Os (P6$_3$/mmc, #194), gold diffusion by exchange with a vacancy, occupying the Os lattice site, associated with a missing Os atom by optB86b-vdW on r2SCAN geometries (remark: the same calculation in r2SCAN missed its lab check on differences between solutes) => activation energy of diffusion with equilibrium vacancies 5.79 eV, diffusion activation energy at constant vacancy concentration 2.48 eV
TaN (P-6m2), Fe migration by the vacancy mechanism, on Ta's site, paired with a vacancy of Ta, rich limits set by the pure elements or spontaneous vacancies, ignoring other compounds by PBEsol on r2SCAN geometries (remark: the same calculation in r2SCAN missed its lab check; diffusion in real samples may be far faster) => activation energy of diffusion with equilibrium vacancies, Ta-rich 6.54 eV, activation energy of diffusion with equilibrium vacancies, N-rich 3.87 eV
RuSi (Pm-3m, #221), molybdenum diffusion by exchange with a vacancy, Si-site species + V_Si pair, chemical-potential range cut off by elemental precipitation or spontaneous vacancies, stability against other compounds not imposed by RPBE on r2SCAN geometries (remark: the same calculation in r2SCAN missed its lab check; an upper bound; diffusion in real samples may be far faster) => activation energy of diffusion with equilibrium vacancies, Ru-rich 2.64 eV, activation energy of diffusion with equilibrium vacancies, Si-rich 3.12 eV
TiSi$_2$ (Cmcm, #63), manganese diffusion by exchange with a vacancy, replacing titanium, paired with a titanium vacancy, axes a < c < b, rich limits from the pure elements or spontaneous vacancy formation, competing compounds not considered by RPBE on r2SCAN geometries (remark: the same calculation in r2SCAN missed its lab check; an upper bound; diffusion in real samples may be far faster) => activation energy of diffusion with equilibrium vacancies, Ti-rich 6.55 eV, activation energy of diffusion with equilibrium vacancies, Si-rich 5.17 eV
PtAl$_2$ (Fm-3m, #225), sodium diffusion by exchange with a vacancy, Al-site species + V_Al pair, chemical-potential range cut off by elemental precipitation or spontaneous vacancies, stability against other compounds not imposed by PBEsol on r2SCAN geometries (remark: the same calculation in r2SCAN missed its lab check; diffusion in real samples may be far faster) => activation energy of diffusion with equilibrium vacancies, Pt-rich 1.80 eV, activation energy of diffusion with equilibrium vacancies, Al-rich 3.10 eV
RhSi (Pnma), Mo migration by the vacancy mechanism, on Rh's site, paired with a vacancy of Rh, axes b < a < c, rich limits set by the pure elements or spontaneous vacancies, ignoring other compounds by r²SCAN (remark: this method missed its lab check; an upper bound; diffusion in real samples may be far faster) => activation energy of diffusion with equilibrium vacancies, Rh-rich 5.57 eV, activation energy of diffusion with equilibrium vacancies, Si-rich 3.88 eV
RhAl (Pm-3m, #221), tantalum diffusion by exchange with a vacancy, Al-site species + V_Al pair, chemical-potential range cut off by elemental precipitation or spontaneous vacancies, stability against other compounds not imposed by optB86b-vdW on r2SCAN geometries (remark: the same calculation in r2SCAN missed its lab check; may not be converged with the cell's size; diffusion in real samples may be far faster) => activation energy of diffusion with equilibrium vacancies, Rh-rich 3.05 eV, activation energy of diffusion with equilibrium vacancies, Al-rich 4.78 eV